formula	symmetry	theory	remark	energy of mixing from ZrAgAl and ZrAgGa in the P-6m2 structure [meV/atom]
Zr₄Ag₄AlGa₃	Imm2	r2SCAN	doubtful: the cell and its end members may not have kept one structure	-0.451